Computed values

hexagonal LaNi₂Al₃ in P6/mmm, #191; HSE06; ΔHf -0.64 eV/atom
orthorhombic TaV₅Pd₄ in Cmmm, #65; r2SCAN; ΔHf -0.19 eV/atom